Simulation summary

Calculations on Sr4MgZn2 (R-3m) with r²SCAN yield an imaginary dielectric function ε_2 (interband only) at 0.5 eV of 107, an imaginary dielectric function ε_2 (interband only) at 0.75 eV of 48, an imaginary dielectric function ε_2 (interband only) at 1 eV of 23, an imaginary dielectric function ε_2 (interband only) at 1.25 eV of 13, an imaginary dielectric function ε_2 (interband only) at 1.5 eV of 8.9 and an imaginary dielectric function ε_2 (interband only) at 2 eV of 7.5.

Calculations on Sc2ReB6 (Pbam) with r²SCAN yield an imaginary dielectric function ε_2 (interband only) at 3 eV of 15 and an imaginary dielectric function ε_2 (interband only) at 5 eV of 9.2.

With r²SCAN, we obtain for Ca2Pt2Ag (Immm) an imaginary dielectric function ε_2 (interband only) at 0.5 eV of 16, an imaginary dielectric function ε_2 (interband only) at 0.75 eV of 21, an imaginary dielectric function ε_2 (interband only) at 1 eV of 25, an imaginary dielectric function ε_2 (interband only) at 1.25 eV of 13, an imaginary dielectric function ε_2 (interband only) at 1.5 eV of 13 and an imaginary dielectric function ε_2 (interband only) at 2 eV of 15.

With r²SCAN, we obtain for BaMg4In2 (R-3m) an imaginary dielectric function ε_2 (interband only) at 3 eV of 15 and an imaginary dielectric function ε_2 (interband only) at 5 eV of 1.9.

Calculations on RhPt4Zn5 (P4/mmm) with r²SCAN yield an imaginary dielectric function ε_2 (interband only) at 3 eV of 11 and an imaginary dielectric function ε_2 (interband only) at 5 eV of 5.9.

Calculations on ScTiN2 (P4/mmm) with r²SCAN yield an imaginary dielectric function ε_2 (interband only) at 0.5 eV of 6.0, an imaginary dielectric function ε_2 (interband only) at 0.75 eV of 1.4, an imaginary dielectric function ε_2 (interband only) at 1 eV of 0.65, an imaginary dielectric function ε_2 (interband only) at 1.25 eV of 0.51, an imaginary dielectric function ε_2 (interband only) at 1.5 eV of 1.2 and an imaginary dielectric function ε_2 (interband only) at 2 eV of 2.7.

With r²SCAN, we obtain for C14 TiZn2 (P63/mmc) an imaginary dielectric function ε_2 (interband only) at 3 eV of 10 and an imaginary dielectric function ε_2 (interband only) at 5 eV of 12.

Calculations on Ce3Al (Pm-3m) with r²SCAN yield an imaginary dielectric function ε_2 (interband only) at 0.5 eV of 68, an imaginary dielectric function ε_2 (interband only) at 0.75 eV of 62, an imaginary dielectric function ε_2 (interband only) at 1 eV of 61, an imaginary dielectric function ε_2 (interband only) at 1.25 eV of 59, an imaginary dielectric function ε_2 (interband only) at 1.5 eV of 41 and an imaginary dielectric function ε_2 (interband only) at 2 eV of 29.